{"formula": "Nb2NiP", "sg": "P21/m", "xc": "r²SCAN", "heat of formation [eV atom⁻¹]": -0.80}